Calculated properties

Q: What does DFT-r2SCAN give for MgCd2O3 (Cmcm)?
A: The volume is 14 Å³ per atom.

Task: estimate the HSEsol result for Sr2Ti3O8 (C2/m).
Answer: volume 13 Å³ per atom

Task: estimate the r²SCAN+U result for Cu6SnO8 (Fm-3m).
Answer: volume 13 Å³ per atom

Task: estimate the DFT-r2SCAN result for Ni2AlP (P2_1/c).
Answer: density 5.97 g/cm^3, E_compound − E_competing phases 48 meV/atom, energy of cohesion 4.63 eV per atom and electronic density of states at the Fermi level N(EF) 0.28 per eV per atom

Q: What does DFT-r2SCAN give for Sr3Ir2O7 (P2/c)?
A: The formation energy from the elements is -2.0 eV per atom.

Q: What does DFT-r2SCAN give for tetragonal WO3 (P4/nmm)?
A: The calculated minimum direct band gap is 0.92 eV.
Measurements on WO3 (P21/c) find a smallest direct gap of 3.5 eV (direct optical gap, photoelectrochemical).

Task: estimate the strained cells' levels (r²SCAN, without spin-orbit coupling) result for GaS2 (P-1) (temperature: 900, bands: hse06, carriers: electrons, doping: 19).
Answer: electron deformation potential 3.3 eV

Task: estimate the DFT-r2SCAN result for LaAu (Cmcm).
Answer: magnetization M 0.0 μB per atom